PBEsol gives monoclinic TiV₃O₈ (P2/m) a magnetization M of 0.25 μ_B/atom.